Calculated properties

Crystal  Symmetry  System  Method  Remark  Result
CrMnRh4Al2  P4/mmm  -  SevenNet-l3i5 (machine-learned potential)  -  bulk modulus 195 GPa
Ni$_{3}$Pd$_{2}$CoGeSi$_{5}$  Pmm2, #25  -  MACE-MPA-0 (machine-learned potential)  without LO-TO splitting  highest zone-center phonon frequency 346 cm⁻¹
W$_{4}$SeTe$_{7}$  Pm, #6  -  r²SCAN+rVV10  -  mean distance from the W site to its 6 nearest neighbours 2.703 Å
AgSnTlS3  Cmcm  -  r²SCAN  -  longest distance from Sn to its first shell of neighbours 3.026 Å
Ge7Sn  P-43m  -  r²SCAN  -  Poisson's ratio (Hill average) 0.211; Vickers hardness (empirical estimate) 7.068 GPa; longitudinal speed of sound in a polycrystal 4.886 km/s; transverse speed of sound in a polycrystal 2.957 km/s; elastic Debye temperature 335.9 K
Ti5CoSi2  P-4m2  -  optB86b-vdW  -  formation energy -0.50 eV per atom
ReMo$_{2}$WS$_{8}$  -  2D sheet, uniaxial strain of +2% parallel to the shortest primitive vector, no Poisson relaxation  r²SCAN+rVV10  -  density of states within about 0.2 eV of the Fermi level 0.218 states/eV per atom
Sn$_{3}$Ge$_{3}$Cl$_{16}$  P1, #1  uniaxial strain ε = +1.5% along [100]  HSE  -  calculated band gap 2.46 eV
Pt$_{4}$NbSe$_{8}$Te$_{2}$  P3m1, #156  -  HSE06+D3(BJ)  doubtful: it relaxed to a cell whose proportions differ from the given one's by over 8%  volume 20.4 Å³ per atom
HfScNO$_{2}$  I2$_{1}$2$_{1}$2$_{1}$, #24  +2% equibiaxial strain in (001)  HSE  -  lattice constant a 5.466 Å; lattice constant b 5.784 Å; lattice constant c 7.867 Å; density 7.196 g/cm³; mean distance to the nearest neighbour 2.093 Å; shortest distance from Hf to its first shell of neighbours 2.058 Å
Ni$_{2}$Fe$_{3}$Mn$_{2}$  I4mm, #107  -  GGA-PBEsol  doubtful: the cells may be in different spin or electronic states, so their differences needn't come from the stated change  net magnetic moment 0.45 μB per atom
In4GaB2P7  Imm2  +3% biaxial strain in the (010) plane  HSE  -  onset of strong absorption (10 per μm) 2.617 eV; reflectance at 589 nm 31.84 %; refractive index at 589 nm 3.582; extinction coefficient at 589 nm 0.161; refractive index at 193 nm 1.802; extinction coefficient at 193 nm 2.809